Relaxed structures from a DFT study of CNH adsorbed on Si-terminated IrSi(011) (axes b < a < c) precovered with 15.3 Si per nm²

They can include metastable forms and reference structures, such as a clean host or a free molecule. Learned potentials proposed many of the starting structures, and made any amorphous part.

A slab (CHIr48NSi72), relaxed in rev-vdW-DF2 with the first 48 atoms held:
123
Lattice="13.176 0 0 -5.5698 11.9409 0 0 0 25" pbc="T T F"
Si 6.923 2.416 6
Si -0.296 2.818 6
Si 2.237 5.401 6
Si 8.194 5.803 6
Si -2.449 8.386 6
Si 3.507 8.788 6
Si 6.04 11.371 6
Si -1.179 11.774 6
Ir 0.398 0.6 6.788
Ir 4.62 2.107 6.788
Ir 8.888 3.585 6.788
Ir -0.066 5.092 6.788
Ir 4.201 6.571 6.788
Ir 8.423 8.078 6.788
Ir -0.485 9.556 6.788
Ir 3.737 11.063 6.788
Ir 6.696 0.194 7.05
Ir 10.963 1.672 7.05
Ir 2.009 3.179 7.05
Ir 6.277 4.657 7.05
Ir -2.677 6.164 7.05
Ir 1.59 7.643 7.05
Ir 5.812 9.15 7.05
Ir -3.096 10.628 7.05
Si 2.703 0.961 7.837
Si 8.66 1.364 7.837
Si 11.193 3.947 7.837
Si 3.973 4.349 7.837
Si 6.506 6.932 7.837
Si -0.713 7.334 7.837
Si 1.82 9.917 7.837
Si 7.777 10.319 7.837
Si 12.434 0.724 8.916
Si 5.215 1.126 8.916
Si 7.747 3.709 8.916
Si 0.528 4.111 8.916
Si 3.061 6.694 8.916
Si 9.018 7.096 8.916
Si -1.625 9.68 8.916
Si 4.331 10.082 8.916
Ir 10.131 0.415 9.704
Ir 1.222 1.894 9.704
Ir 5.444 3.401 9.704
Ir 9.712 4.879 9.704
Ir 0.758 6.386 9.704
Ir 5.025 7.864 9.704
Ir -3.929 9.371 9.704
Ir 0.339 10.849 9.704
Ir -1.383 2.982 9.949
Ir 2.845 4.503 9.939
Ir 2.425 8.944 9.949
Ir 6.644 10.464 9.943
Ir 3.316 0 9.99
Ir 7.528 1.509 10.003
Ir 7.103 5.953 10.023
Ir -1.84 7.497 10.019
Si 3.526 2.294 10.661
Si 9.499 2.663 10.699
Si -1.193 5.283 10.653
Si 7.303 8.26 10.694
Si 0.178 8.609 10.724
Si -4.548 11.584 10.719
Si 4.82 5.618 10.76
Si 2.613 11.213 10.776
Si 0.058 1.93 11.755
Si 8.497 4.962 11.836
Si 1.346 5.424 11.816
Si 3.865 8.001 11.811
Si -0.805 10.956 11.84
Si 5.133 11.348 11.803
Si 6.004 2.472 11.898
Si -3.367 8.317 11.863
Ir 2.026 3.15 12.444
Ir 10.956 1.663 12.525
Ir 5.834 9.175 12.552
Ir -3.124 10.614 12.578
Ir 6.707 0.206 12.704
Ir 4.066 1.195 12.721
Ir -0.611 4.144 12.669
Ir -2.706 6.09 12.677
Ir 1.594 7.695 12.688
Ir 8.289 2.719 12.799
Ir 3.59 5.779 12.823
Ir 7.836 7.171 12.763
Ir -1.098 8.662 12.752
Ir 7.428 11.698 12.83
Ir 6.186 4.715 12.905
Ir 3.242 10.215 12.933
Si -0.444 6.42 13.52
Si 9.108 0.546 13.593
Si 4.152 3.532 13.642
Si 10.364 3.793 13.613
Si 5.544 7.007 13.64
Si 8.15 9.484 13.609
Si 0.857 9.924 13.588
Si 1.826 0.911 13.658
Si 0.709 3.159 14.452
Si 12.131 1.431 14.677
Si 7.815 4.186 14.772
Si 4.973 9.397 14.793
Si 2.117 6.725 14.881
Si 9.583 5.892 14.993
Si -2.889 10.467 15.012
Si 6.485 0.482 15.124
Si 4.353 1.475 15.22
Si 2.64 8.998 15.167
Si -0.988 9.086 15.245
Si 6.704 10.996 15.247
Si 7.892 7.497 15.281
Si 8.37 1.922 15.428
Si 5.705 5.05 15.373
Si -0.15 6.891 15.761
Si 10.582 2.901 15.853
Si 1.902 4.531 15.931
Si 2.307 0.656 16.016
Si 5.669 7.313 16.119
Si 8.421 9.594 16.147
Si 4.098 3.595 16.216
Si 0.864 10.261 16.159
C -0.553 5.389 16.808
Si 10.817 5.002 16.944
N 0.553 4.673 17.191
H 0.347 3.789 17.677

A slab (CHIr48NSi72), relaxed in rev-vdW-DF2 with the first 48 atoms held:
123
Lattice="13.176 0 0 -5.5698 11.9409 0 0 0 25" pbc="T T F"
Si 6.923 2.416 6
Si -0.296 2.818 6
Si 2.237 5.401 6
Si 8.194 5.803 6
Si -2.449 8.386 6
Si 3.507 8.788 6
Si 6.04 11.371 6
Si -1.179 11.774 6
Ir 0.398 0.6 6.788
Ir 4.62 2.107 6.788
Ir 8.888 3.585 6.788
Ir -0.066 5.092 6.788
Ir 4.201 6.571 6.788
Ir 8.423 8.078 6.788
Ir -0.485 9.556 6.788
Ir 3.737 11.063 6.788
Ir 6.696 0.194 7.05
Ir 10.963 1.672 7.05
Ir 2.009 3.179 7.05
Ir 6.277 4.657 7.05
Ir -2.677 6.164 7.05
Ir 1.59 7.643 7.05
Ir 5.812 9.15 7.05
Ir -3.096 10.628 7.05
Si 2.703 0.961 7.837
Si 8.66 1.364 7.837
Si 11.193 3.947 7.837
Si 3.973 4.349 7.837
Si 6.506 6.932 7.837
Si -0.713 7.334 7.837
Si 1.82 9.917 7.837
Si 7.777 10.319 7.837
Si 12.434 0.724 8.916
Si 5.215 1.126 8.916
Si 7.747 3.709 8.916
Si 0.528 4.111 8.916
Si 3.061 6.694 8.916
Si 9.018 7.096 8.916
Si -1.625 9.68 8.916
Si 4.331 10.082 8.916
Ir 10.131 0.415 9.704
Ir 1.222 1.894 9.704
Ir 5.444 3.401 9.704
Ir 9.712 4.879 9.704
Ir 0.758 6.386 9.704
Ir 5.025 7.864 9.704
Ir -3.929 9.371 9.704
Ir 0.339 10.849 9.704
Ir -1.371 2.991 9.914
Ir 6.651 10.46 9.94
Ir 3.321 0.025 10.037
Ir 7.533 1.512 10.015
Ir 2.825 4.484 9.971
Ir 7.103 5.96 10.025
Ir -1.828 7.489 10.017
Ir 2.423 8.948 9.977
Si 9.514 2.673 10.673
Si -1.16 5.25 10.74
Si 7.32 8.258 10.691
Si 0.173 8.612 10.739
Si -4.549 11.61 10.726
Si 3.501 2.314 10.75
Si 4.82 5.61 10.753
Si 2.612 11.226 10.771
Si 0.149 2.088 11.786
Si 8.548 5.007 11.815
Si 1.355 5.482 11.838
Si 3.872 7.984 11.81
Si -3.341 8.39 11.838
Si 5.169 11.352 11.78
Si 6.05 2.474 11.872
Si -0.781 11.011 11.856
Ir 11.022 1.705 12.445
Ir 5.837 9.171 12.535
Ir 6.761 0.248 12.723
Ir -2.683 6.201 12.659
Ir -3.097 10.625 12.666
Ir 4.087 1.256 12.834
Ir 8.385 2.728 12.828
Ir 2.049 3.285 12.803
Ir 3.651 5.771 12.82
Ir 7.838 7.211 12.792
Ir 1.635 7.729 12.778
Ir -1.046 8.724 12.802
Ir 7.458 11.698 12.84
Ir -0.577 4.316 12.896
Ir 6.29 4.711 12.899
Ir 3.266 10.24 12.904
Si 10.342 3.918 13.511
Si 9.182 0.557 13.57
Si 1.754 0.982 13.596
Si -0.416 6.566 13.644
Si 5.554 6.983 13.649
Si 8.161 9.477 13.587
Si 0.888 9.991 13.6
Si 4.364 3.532 13.672
Si 12.016 1.226 14.618
Si 0.537 3.019 14.791
Si 7.908 4.061 14.837
Si 9.321 5.993 14.793
Si 4.912 9.263 14.768
Si 2.043 6.67 14.939
Si -2.841 10.186 15.038
Si 2.446 4.333 15.118
Si 2.607 8.942 15.11
Si 6.755 0.432 15.174
Si 4.737 1.54 15.243
Si 6.643 10.811 15.176
Si -0.855 9.022 15.317
Si 5.864 5.003 15.392
Si 7.709 7.533 15.35
Si 8.627 1.826 15.544
Si -1.518 3.949 15.495
Si 2.753 0.473 15.634
C -1.488 5.736 16.092
Si -0.065 6.901 16.076
N -2.742 6.229 16.23
Si 5.534 7.24 16.156
Si 8.383 9.572 16.212
Si 0.963 10.253 16.224
Si 4.302 3.576 16.354
Si 10.841 1.97 16.618
H -2.819 7.173 16.638

A slab (CHIr48NSi72), relaxed in rev-vdW-DF2 with the first 48 atoms held:
123
Lattice="13.176 0 0 -5.5698 11.9409 0 0 0 25" pbc="T T F"
Si 6.923 2.416 6
Si -0.296 2.818 6
Si 2.237 5.401 6
Si 8.194 5.803 6
Si -2.449 8.386 6
Si 3.507 8.788 6
Si 6.04 11.371 6
Si -1.179 11.774 6
Ir 0.398 0.6 6.788
Ir 4.62 2.107 6.788
Ir 8.888 3.585 6.788
Ir -0.066 5.092 6.788
Ir 4.201 6.571 6.788
Ir 8.423 8.078 6.788
Ir -0.485 9.556 6.788
Ir 3.737 11.063 6.788
Ir 6.696 0.194 7.05
Ir 10.963 1.672 7.05
Ir 2.009 3.179 7.05
Ir 6.277 4.657 7.05
Ir -2.677 6.164 7.05
Ir 1.59 7.643 7.05
Ir 5.812 9.15 7.05
Ir -3.096 10.628 7.05
Si 2.703 0.961 7.837
Si 8.66 1.364 7.837
Si 11.193 3.947 7.837
Si 3.973 4.349 7.837
Si 6.506 6.932 7.837
Si -0.713 7.334 7.837
Si 1.82 9.917 7.837
Si 7.777 10.319 7.837
Si 12.434 0.724 8.916
Si 5.215 1.126 8.916
Si 7.747 3.709 8.916
Si 0.528 4.111 8.916
Si 3.061 6.694 8.916
Si 9.018 7.096 8.916
Si -1.625 9.68 8.916
Si 4.331 10.082 8.916
Ir 10.131 0.415 9.704
Ir 1.222 1.894 9.704
Ir 5.444 3.401 9.704
Ir 9.712 4.879 9.704
Ir 0.758 6.386 9.704
Ir 5.025 7.864 9.704
Ir -3.929 9.371 9.704
Ir 0.339 10.849 9.704
Ir 3.312 0.013 10.015
Ir 7.53 1.512 10
Ir -1.361 2.987 9.958
Ir 2.827 4.474 9.985
Ir 7.115 5.965 10.039
Ir -1.837 7.502 10.016
Ir 2.443 8.957 9.955
Ir 6.638 10.452 9.952
Si -1.198 5.289 10.64
Si 3.481 2.303 10.715
Si 9.523 2.655 10.69
Si 7.286 8.271 10.73
Si 0.178 8.624 10.696
Si 2.614 11.228 10.749
Si -4.561 11.596 10.745
Si 4.827 5.62 10.752
Si 0.166 1.979 11.807
Si 8.548 4.965 11.837
Si 1.373 5.38 11.807
Si 3.94 8.01 11.835
Si -0.811 10.962 11.834
Si 5.149 11.338 11.807
Si 6.046 2.465 11.866
Si -3.348 8.338 11.854
Ir 10.976 1.646 12.539
Ir 1.608 7.653 12.568
Ir -3.096 10.62 12.602
Ir 6.694 0.214 12.66
Ir 4.048 1.221 12.746
Ir -0.605 4.145 12.654
Ir -2.678 6.121 12.661
Ir 5.865 9.221 12.7
Ir 8.35 2.692 12.795
Ir 3.673 5.786 12.818
Ir 7.864 7.173 12.782
Ir -1.063 8.659 12.754
Ir 6.278 4.687 12.896
Ir 3.204 10.189 12.855
Ir 7.487 11.733 12.87
Ir 2.035 3.286 12.961
Si -0.381 6.439 13.443
Si 9.1 0.502 13.577
Si 10.403 3.825 13.587
Si 8.215 9.467 13.613
Si 0.873 9.921 13.556
Si 4.364 3.478 13.66
Si 5.597 6.96 13.676
Si 1.851 0.867 13.787
Si 0.238 2.947 14.543
Si 11.792 1.226 14.779
Si 7.884 4.054 14.789
Si 2.047 6.871 14.823
Si 9.572 5.788 14.959
Si 5.032 9.149 14.983
Si -2.82 10.386 15.025
Si 6.487 0.43 15.099
Si 2.386 4.535 15.078
Si 2.706 9.098 15.144
Si 4.391 1.445 15.242
Si 6.704 10.792 15.169
Si 7.964 7.447 15.305
Si -0.961 8.94 15.267
Si 5.826 4.949 15.398
Si 8.401 1.767 15.489
Si -0.143 6.713 15.801
N 0.657 4.053 15.986
Si 2.411 0.532 16.1
Si 10.95 4.291 16.133
Si 0.87 10.215 16.136
C -0.501 4.957 16.207
Si 5.799 7.162 16.221
Si 8.483 9.543 16.176
Si 4.176 3.577 16.29
Si 10.466 2.003 16.714
H 0.895 3.53 16.845
